Au4 Pd2 V5 in No. 139 was studied in r²SCAN, where its mass per unit volume equals 12.15 g cm⁻³, its E_hull (compound itself excluded from the hull) equals 71 meV per atom, its crystal binding energy relative to isolated atoms equals 4.25 eV per atom and its DOS at EF equals 0.45 per eV per atom.

Within r²SCAN, Hf1 Mo1 Ru1 in No. 63 is found to have a mass per unit volume of 12.24 g cm⁻³, an E_hull (compound itself excluded from the hull) of 231 meV per atom, a crystal binding energy relative to isolated atoms of 6.44 eV per atom and a DOS at EF of 0.71 per eV per atom.

cubic Laves phase ScCo2 was studied in r²SCAN, where its mass per unit volume equals 6.60 g cm⁻³, its E_hull (compound itself excluded from the hull) equals -49 meV per atom, its crystal binding energy relative to isolated atoms equals 4.77 eV per atom and its DOS at EF equals 0.98 per eV per atom.

Ag1 O5 Ti1 V1 in No. 12 was studied in r²SCAN, where its mass per unit volume equals 4.91 g cm⁻³, its E_hull (compound itself excluded from the hull) equals 27 meV per atom and its crystal binding energy relative to isolated atoms equals 5.68 eV per atom.

Within r²SCAN, F3 Sn1 Tl1 in No. 9 is found to have a mass per unit volume of 6.26 g cm⁻³, an E_hull (compound itself excluded from the hull) of -21 meV per atom and a crystal binding energy relative to isolated atoms of 3.84 eV per atom.

Mn2 N2 Ra1 in No. 87 was studied in r²SCAN, where its mass per unit volume equals 5.99 g cm⁻³, its E_hull (compound itself excluded from the hull) equals 108 meV per atom, its crystal binding energy relative to isolated atoms equals 4.00 eV per atom and its DOS at EF equals 0.36 per eV per atom.

Within r²SCAN, Ga2 Ge1 Mg1 O6 in No. 146 is found to have a mass per unit volume of 5.74 g cm⁻³, an E_hull (compound itself excluded from the hull) of 34 meV per atom and a crystal binding energy relative to isolated atoms of 5.02 eV per atom.

Er1 O6 Se1 Y1 in No. 14 was studied in r²SCAN+rVV10, where its mass per unit volume equals 6.02 g cm⁻³ and its E_hull (compound itself excluded from the hull) equals 36 meV per atom.

HoMnPS in Pnma was studied in r²SCAN+rVV10, where its mass per unit volume equals 5.43 g cm⁻³ and its E_hull (compound itself excluded from the hull) equals 74 meV per atom.

rock-salt YN in Fm-3m (no spin) was studied in r²SCAN, where its mass per unit volume equals 5.83 g cm⁻³ and its crystal binding energy relative to isolated atoms equals 6.41 eV per atom. In experiments on YN (Fm-3m), the cohesive energy is 1197 kJ/mol (heats of formation). In experiments on YN (cubic, Fm-3m), the density is 5.9 g/cm³ (theoretical density).

NiSi3 in R-3m was studied in r²SCAN, where its mass per unit volume equals 3.77 g cm⁻³, its E_hull (compound itself excluded from the hull) equals 59 meV per atom, its crystal binding energy relative to isolated atoms equals 4.87 eV per atom and its DOS at EF equals 0.18 per eV per atom.

Bi1 S3 Sb1 in No. 160 was studied in r²SCAN+rVV10, where its mass per unit volume equals 5.61 g cm⁻³, its E_hull (compound itself excluded from the hull) equals 60 meV per atom and its crystal binding energy relative to isolated atoms equals 3.24 eV per atom.

Li6Mn2ON2S in P4bm was studied in r²SCAN, where its mass per unit volume equals 2.87 g cm⁻³, its E_hull (compound itself excluded from the hull) equals 91 meV per atom and its crystal binding energy relative to isolated atoms equals 3.69 eV per atom.

Ir2 Sn5 Zn3 in No. 4 was studied in r²SCAN, where its mass per unit volume equals 9.47 g cm⁻³, its E_hull (compound itself excluded from the hull) equals 88 meV per atom, its crystal binding energy relative to isolated atoms equals 3.62 eV per atom and its DOS at EF equals 0.14 per eV per atom.

orthorhombic PtSi in Pnma was studied in r²SCAN, where its mass per unit volume equals 12.29 g cm⁻³, its E_hull (compound itself excluded from the hull) equals -32 meV per atom, its crystal binding energy relative to isolated atoms equals 5.86 eV per atom and its DOS at EF equals 0.22 per eV per atom. In experiments on it, the density is 12.4 g/cm³ (MnP type).

Au1 In1 Mo1 S4 in No. 4 was studied in r²SCAN+rVV10, where its mass per unit volume equals 5.97 g cm⁻³, its E_hull (compound itself excluded from the hull) equals 67 meV per atom and its crystal binding energy relative to isolated atoms equals 4.19 eV per atom.

W2N3 (ditungsten trinitride) in No. 167 was studied in r²SCAN, where its mass per unit volume equals 12.62 g cm⁻³, its crystal binding energy relative to isolated atoms equals 6.62 eV per atom and its DOS at EF equals 0.027 per eV per atom.

Bi2NiSiS6 in P21/c was studied in r²SCAN+rVV10, where its mass per unit volume equals 4.99 g cm⁻³, its E_hull (compound itself excluded from the hull) equals 81 meV per atom and its crystal binding energy relative to isolated atoms equals 3.81 eV per atom.

Cd1 Mg1 Si1 in No. 186 was studied in r²SCAN, where its mass per unit volume equals 4.42 g cm⁻³, its E_hull (compound itself excluded from the hull) equals 170 meV per atom, its crystal binding energy relative to isolated atoms equals 2.42 eV per atom and its DOS at EF equals 0.13 per eV per atom.

NbCrMnGaC2 in P-6m2 was studied in r²SCAN, where its mass per unit volume equals 6.94 g cm⁻³, its E_hull (compound itself excluded from the hull) equals 10 meV per atom, its crystal binding energy relative to isolated atoms equals 5.50 eV per atom and its DOS at EF equals 0.31 per eV per atom.

Within r²SCAN, Fe1 Pd6 Rh1 in No. 225 is found to have a mass per unit volume of 11.35 g cm⁻³, an E_hull (compound itself excluded from the hull) of 64 meV per atom, a crystal binding energy relative to isolated atoms of 4.38 eV per atom and a DOS at EF of 0.90 per eV per atom.

C1 F1 Ga1 O3 in No. 14 was studied in r²SCAN+rVV10, where its mass per unit volume equals 4.12 g cm⁻³, its E_hull (compound itself excluded from the hull) equals 3 meV per atom and its crystal binding energy relative to isolated atoms equals 5.30 eV per atom.

Within r²SCAN, Pd2Si in P-62m is found to have a mass per unit volume of 9.45 g cm⁻³, an E_hull (compound itself excluded from the hull) of -102 meV per atom, a crystal binding energy relative to isolated atoms of 4.97 eV per atom and a DOS at EF of 0.19 per eV per atom. In experiments on Pd2Si (P-62m), the density is 9.6 g/cm³.

Within r²SCAN+rVV10, Ag1 Ga4 P3 Se2 in No. 3 is found to have a mass per unit volume of 4.88 g cm⁻³, an E_hull (compound itself excluded from the hull) of 19 meV per atom and a crystal binding energy relative to isolated atoms of 3.63 eV per atom.